Computed values

[transition-state theory on rev-vdW-DF2//r2SCAN+rVV10] InAs(110) clean surface, reaction AlMe3 → AlMe2* + Me* (dissociative adsorption), periodic surface cell, 1.57 nm² (remark: r2SCAN+rVV10 missed its lab check on barriers): log10 of the rate constant in s⁻¹ from the adsorbed state at 300 °C = 8.3, log10 of the rate constant in s⁻¹ from the adsorbed state at 400 °C = 9.0
[transition-state theory on RPBE//r2SCAN+rVV10] α-cristobalite SiO₂(101) at a hydroxyl coverage of 4.9 nm⁻² (one OH per silanol Si), reaction O-BCl(OH)* + H2O → O-B(OH)2* + HCl (co-reactant's ligand exchange; following O-H* + BCl3 → O-BCl2* + HCl and then O-BCl2* + H2O → O-BCl(OH)* + HCl; the grafted B is bonded to one O of the surface), slab area 1.63 nm² per cell (remark: r2SCAN+rVV10 missed its lab check on barriers): log10 of the rate constant (s⁻¹) for reaction from the adsorbed state at 300 °C = 7.9, log10 of the rate constant (s⁻¹) for reaction from the adsorbed state at 400 °C = 8.6
[transition-state theory on ωB97M-V//r2SCAN+rVV10] hydroxylated hexagonal La₂O₃(0001) with a surface OH concentration of 10.0 × 10¹⁴ cm⁻², reaction O-H* + O-La(OH)2* → (O)2La(OH)* + H2O (condensation; following O-H* + LaCp3 → O-La(C5H5)2* + CpH and then O-La(C5H5)2* + H2O → O-La(C5H5)(OH)* + CpH and then O-La(C5H5)(OH)* + H2O → O-La(OH)2* + CpH; the grafted La is bonded to one O and two OH of the surface), periodic surface cell, 1.20 nm² (remark: not checked against measurements; the products lie above the transition state): log10 of the rate constant in s⁻¹ at 100 °C = 1.1, log10 of the rate constant in s⁻¹ at 200 °C = 3.3, log10 of the rate constant in s⁻¹ at 300 °C = 4.6, log10 of the rate constant in s⁻¹ at 400 °C = 5.6
[transition-state theory on HSE06-D3(BJ)//r2SCAN+rVV10] β-Si₃N₄(101̄0) (clean surface), etch step CH2F2(g) → CH2F (on 1 N) + F (on 1 Si), with the surface's N-Si parted (CH2F2 breaking its C-F bond), supercell cross-section 1.32 nm² (remark: not checked against measurements): log10 rate constant for passage from the start of the path through the transition state (s⁻¹, T = 25 °C) = 11.4, log10 rate constant for passage from the start of the path through the transition state (s⁻¹, T = 250 °C) = 11.8, log10 rate constant for passage from the start of the path through the transition state (s⁻¹, T = 600 °C) = 12.0
[transition-state theory on rev-vdW-DF2//r2SCAN+rVV10] Si(100)-(2×1), with one OH and one H on each dimer, and every OH on the same side of the row, reaction O-H* + O-GaMe2* → (O)2GaMe* + CH4 (later ligand exchange; following O-H* + GaMe3 → O-GaMe2* + CH4; the grafted Ga is bonded to one O and one OH of the surface), 1.18 nm² cell (remark: r2SCAN+rVV10 missed its lab check on barriers): log₁₀(k/s⁻¹) for barrier crossing at 100 °C = -0.3, log₁₀(k/s⁻¹) for barrier crossing at 200 °C = 2.4, log₁₀(k/s⁻¹) for barrier crossing at 300 °C = 4.2, log₁₀(k/s⁻¹) for barrier crossing at 400 °C = 5.4
[transition-state theory on HSE06-D3(BJ)//r2SCAN+rVV10] clean Ge(111)-2×2 with adatoms, reaction InCl3(g) → InCl2* + Cl* (dissociative adsorption; InCl2 goes to the Ge rest atom and Cl to the Ge adatom) at an adatom and the nearest rest atom (bare Ge and bare Ge), 1.66 nm² cell (remark: r2SCAN+rVV10 missed its lab check on barriers; the saddle may be that of another motion): log10 of the rate constant in s⁻¹ from the adsorbed state at 300 °C = 9.6, log10 of the rate constant in s⁻¹ from the adsorbed state at 400 °C = 10.0, log10 of the rate constant in s⁻¹ from the adsorbed state at 500 °C = 10.3
[transition-state theory on HSE06-D3(BJ)//r2SCAN+rVV10 with a ωB97M-V cluster correction] H/Ge(001)-(2×1), H-covered everywhere but the reaction site, reaction CH3* + H* → CH4(g) (recombinative desorption) at the two atoms of one dimer (Ge-CH3 and Sn-H), periodic surface cell, 2.56 nm² (remark: r2SCAN+rVV10 missed its lab check on barriers; the surface rearranged as it relaxed): log10 of the rate constant in s⁻¹ at 300 °C = -6.9, log10 of the rate constant in s⁻¹ at 400 °C = -3.8, log10 of the rate constant in s⁻¹ at 500 °C = -1.6
[transition-state theory on rev-vdW-DF2//r2SCAN+rVV10] hydroxylated α-Al2O3(0001), with 15.3 bridging OH per nm², reaction O-H* + SiH3Me → O-SiH2Me* + H2 (first ligand exchange), 1.37 nm² cell (remark: r2SCAN+rVV10 missed its lab check on barriers; a higher saddle may lie on the way): log10 of the rate constant (s⁻¹) for reaction from the adsorbed state at 300 °C = 1.6, log10 of the rate constant (s⁻¹) for reaction from the adsorbed state at 400 °C = 3.0